Simulation summary

Compound, System, Method, Remark, Result
bare W(110) slab, "MoCl5 adsorbed on a full inhibitor layer of 3-hexyne (bound by hexyne → C6H9* + ½ H2; 3.4 per nm²), less one molecule per cell,, surface cell area 1.48 nm², p = 10 Pa", transition-state theory on rev-vdW-DF2//r²SCAN+rVV10, not checked against measurements; with estimated vibrations, "log10 of the equilibrium fractional coverage by the intact molecule, ignoring reactions (400 °C) 0.0"
"silicon dangling bond with two N neighbors and one O neighbor, near the interface between Si(001) and Si4O5N2", "4.1 Å into the amorphous Si4O5N2 from interface 1, total charge 0, reaction: Si-H + H2O → Si-OH + H2", RPBE, one path at one site in one model; an end point may not be fully relaxed; not checked against measurements, energy of the initial state relative to the neutral passivated site alone and H2O in the gas 0.42 eV; energy of the final state relative to the neutral passivated site alone and H2O in the gas -1.68 eV
aqueous [Cu(NO2)(H2O)5]⁺, "octahedral, doublet, ligand bound by 1 N; ligand, in any protonation state: nitrite", B3LYP-D4/C-PCM with no outer waters, -, bond length from Cu to the ligand's N 2.030 Å; shortest bond length from Cu to water 2.036 Å; longest bond length from Cu to water 2.323 Å
gaseous AcOtBu⁺, "doublet, cation of: tert-butyl acetate", ωB97X-D3(BJ), -, lowest Hirshfeld spin population on one CH3 group 0.00; highest Hirshfeld spin population on one CH3 group 0.09; lowest Hirshfeld spin population on one C atom that bears no H 0.00; highest Hirshfeld spin population on one C atom that bears no H 0.04; lowest Hirshfeld spin population on one O atom 0.03; highest Hirshfeld spin population on one O atom 0.79